At the mBEEF level, YAlF6 (space group Fm-3m, cubic) (biaxial ε_∥ = +3%, (001) plane) shows a mean atomic volume of 16.5 Å3/atom.